First-principles data

r2SCAN predicts that Ga1 Mg2 Sn1 Sr2 (space group Pmc2₁) has a volume of 28.4 Å^3/atom.

PBEsol gives a neutral Mn-on-Pt antisite (site 4 of 5) in HfMn3Pt12 (space group P4/mmm) (32-atom cell) a near-Fermi-level density of states (DOS, window half-width ≈ 0.4 eV) of 0.693 states/eV per atom, a spin polarization ratio near the Fermi energy of 28.26 %, a M_tot per cell of 29.92 Bohr magnetons and a maximum local spin moment of 3.850 Bohr magnetons.

PET-OMat-S (machine-learned potential) gives neutral palladium on the hafnium site in Al1 Fe1 Hf1 Pd1 (space group I-4m2) (32-atom cell, μ_i = μ_i(pure element)) an E_form of 0.81 eV.

HISS predicts that TaNiRh (space group C2) (remark: doubtful) has a near-Fermi-level density of states (DOS, window half-width ≈ 0.4 eV) of 0.230 states/eV per atom.

PBEsol predicts that neutral antimony on the phosphorus site in As3 In6 P2 Sb1 (space group P2/m) (24-atom cell, μ_i = μ_i(pure element)) has an E_form of 0.04 eV.

r²SCAN+SOC predicts that Zn substituting for Cu (site 3 of 3) in PdCu6 (space group R-3m) (1 in 24) has a near-Fermi-level density of states (DOS, window half-width ≈ 0.4 eV) of 0.289 states/eV per atom.

HSE06 predicts that Br4 Cs2 In1 K1 (space group I4/mmm) (remark: doubtful: the cell and its end members may not have kept one structure) has a ΔE_mix vs. I4/mmm K₃InBr₄ and I4/mmm Cs₃InBr₄ of 22.60 meV atom⁻¹.

HSE03 predicts that C1 Ge2 Mn2 Zr2(100) (space group I4/mmm) (3.8 Å thick film) has a magnetization M of 1.23 μ_B/atom.

PET-OMat-S (machine-learned potential) gives the neutral germanium vacancy (site 1 of 2) in Ge1 K1 Rb1 Zn1 (space group Amm2) (32-atom cell, μ_i = μ_i(pure element)) an E_form of 1.58 eV.

r2SCAN gives a palladium substitutional on copper in delafossite copper gallium oxide (space group R-3m) (doped with 14.3% palladium) (remark: doubtful: the moment doesn't fit the electron count, so bands are partly filled on this k-mesh) a M_tot per cell of 0.852 Bohr magnetons and a maximum local spin moment of 0.307 Bohr magnetons.

r²SCAN+SOC predicts that La4RhPtTe2 (space group P2/m) has a near-Fermi-level density of states (DOS, window half-width ≈ 0.4 eV) of 0.588 states/eV per atom.

PBEsol+D3(BJ) predicts that Ca1 O8 P2 Sn1 (space group C2/m) has a theoretical VBM–CBM gap of 3.64 eV.

HSE06 predicts that a neutral Se interstitial in Ba2Se3 (space group Cmc21) (30-atom cell) has a theoretical largest energy gap near the Fermi level of 2.090 eV and a theoretical occupied-unoccupied gap of 2.090 eV.

r2SCAN gives Cd substituting for Cu (next to 6 Hf and 3 Zn) in HfCuZn (space group P31m) (1 in 9) a length of lattice vector a of 6.766 Å, a cell parameter along the c axis of 3.626 Å, an average distance from the dopant site to its 9 nearest neighbors of 2.780 Å and a lattice volume change on a per-atom basis of 2.344 %.

OFR2 gives a neutral platinum self-interstitial in Ba1 Bi1 O6 Pt1 (space group P312) (27-atom cell, μ_i = μ_i(pure element)) (remark: doubtful: it includes the strain energy of another functional's geometry) an E_form of -1.50 eV.

HSE06 predicts that a silicon substitutional on arsenic in As1 Ba2 Bi1 Cd1 (space group Cmc2₁) (sublattice concentration 1/6) (remark: doubtful: it includes the strain energy of another functional's geometry) has an energy of substitution of 2.49 eV.

PBEsol gives a two-dimensional (2D) nanosheet of ordered GeSe₀.₅Te₀.₅ (biaxial strain ε_∥ = +0.75%) (remark: doubtful) an ionization energy of 4.29 eV.

HSE06 predicts that a germanium substitutional on indium (site 1 of 2) in bixbyite indium oxide (sublattice concentration 1/16) has a theoretical largest energy gap near the Fermi level of 2.326 eV and a theoretical occupied-unoccupied gap of 0.000 eV. When undoped In2O3 (Ia-3) is measured, the band gap is 2.6 eV.

TASK gives Ga1 O3 Si1(11-20) (space group P-31m) (4.7 Å thick film) (remark: doubtful: the cells may differ in a second way, such as a distortion that only some of them made, so their differences needn't come from the stated change) a theoretical lowest direct bandgap of 4.907 eV.

WC predicts that Ti3 W4(0001) (space group R-3m) (12.7 Å thick film) has a near-Fermi-level density of states (DOS, window half-width ≈ 0.2 eV) of 0.975 states/eV per atom.

HSE03 gives Cl2 Cs1(010) (space group C2/m) (4.7 Å thick film) an ionization energy of 6.71 eV.

HSE06 gives the (010) surface of Pb4SSeTe2 (space group Cm) (11.0 Å film) an E_vac − E_CBM of 3.83 eV.

HSE06 predicts that P substituting for S (site 1 of 2) in Cd5S3Se2 (space group Immm) (1 in 9) has an energy of substitution of 2.57 eV.

r2SCAN predicts that AgAu3Hg4S4 (space group P-1) has a K_0 of 31 GPa.